Simulation summary

With PBE0-D3(BJ)/SMD//B3LYP-D4, we obtain for the hydrolytic cleavage in water of the germanium–hydrogen bond of germanium modeled as a GeH(GeH3)2–H cluster (1 further explicit water, in pure water, direct path with no adduct) (remark: this method missed its lab check) a Gibbs energy of the reactant complex relative to the separated reactants (25 °C) of 16.4 kJ/mol, a Gibbs energy of the transition state relative to the separated reactants (Ge-O forms, Ge-H breaks and H transfer, 25 °C) of 205.3 kJ/mol and a Gibbs energy of the product complex relative to the separated reactants (25 °C) of 27.2 kJ/mol. With ωB97M-V/SMD//B3LYP-D4, we obtain for HF2⁻-induced splitting of Si(NH2)3-CH2SiH3 (SiCN model cluster) at its Si–C bond under aqueous conditions (associative attack at 1 molar etchant, with 3 more water molecules included explicitly) (remark: this method missed its lab check) a Gibbs energy of the reactant complex relative to the separated reactants (25 °C) of 18.3 kJ/mol, a Gibbs energy of the first transition state relative to the separated reactants (Si-F forms, 25 °C) of 28.6 kJ/mol, a Gibbs energy of the first intermediate relative to the separated reactants (adduct, 25 °C) of -15.9 kJ/mol, a Gibbs energy of the second transition state relative to the separated reactants (Si-O forms and H transfer, 25 °C) of 68.2 kJ/mol, a Gibbs energy of the second intermediate relative to the separated reactants (adduct, 25 °C) of -6.2 kJ/mol and a Gibbs energy of the third transition state relative to the separated reactants (Si-C breaks and H transfer, 25 °C) of 92.8 kJ/mol. With r²SCAN-D4/SMD//B3LYP-D4, we obtain for the aqueous cleavage of the Si-Si bond of Si(OH)-Si under the dimer of a nine-atom cage cut from Si(100) and capped with H (a cluster model of silicon) by F⁻ (associative attack at 1 molar etchant, with 3 more water molecules included explicitly) (remark: this method missed its lab check) a Gibbs energy of the reactant complex relative to the separated reactants (25 °C) of 11.4 kJ/mol, a Gibbs energy of the first transition state relative to the separated reactants (Si-F forms, 25 °C) of 33.8 kJ/mol, a Gibbs energy of the first intermediate relative to the separated reactants (adduct, 25 °C) of 24.5 kJ/mol, a Gibbs energy of the second transition state relative to the separated reactants (Si-Si breaks, 25 °C) of 52.8 kJ/mol, a Gibbs energy of the second intermediate relative to the separated reactants (with the bond broken and a new group on the center, 25 °C) of 44.0 kJ/mol and a Gibbs energy of the third transition state relative to the separated reactants (H transfer, 25 °C) of 37.4 kJ/mol. Calculations on acid hydrolysis of the Si–N bond in the SiBN cluster model Si(OH)3-NHBH2 by aqueous H3O⁺ (associative attack at 1 molar etchant, with 3 more water molecules included explicitly) with r²SCAN-D4/SMD//B3LYP-D4 (remark: this method missed its lab check; probably too high, as the hydronium must stay beside the bond) yield a Gibbs energy of the reactant complex relative to the separated reactants (25 °C) of 22.2 kJ/mol, a Gibbs energy of the first transition state relative to the separated reactants (Si-O forms, 25 °C) of 92.6 kJ/mol, a Gibbs energy of the intermediate relative to the separated reactants (adduct, 25 °C) of 69.8 kJ/mol, a Gibbs energy of the second transition state relative to the separated reactants (Si-N breaks and 2 H transfers, 25 °C) of 64.6 kJ/mol and a Gibbs energy of the product complex relative to the separated reactants (25 °C) of -7.2 kJ/mol.